Crystal  Case  Theory  Remark  Shortest Al–Ru bond [Å]  Al-Ru bond length (max) [Å]  Minimum Al–Al bond length [Å]  Length of the longest aluminum–aluminum bond [Å]  Substrate–adsorbate bond distance d(Al–Cl) [Å]
clean RuAl(110)  surface Al atom (bonded to 6 Ru and 4 Al, and to Cl of the adsorbate; level with the adsorbate-free surface's top heavy atom) beside reacted SiH2Cl2 (split into ClSi (on Ru), 2 × H (on Ru) and Cl (on Al and Ru)), surface coverage 1.00 nm⁻²  r2SCAN+rVV10  other products may be lower  2.54  2.66  2.91  3.00  2.43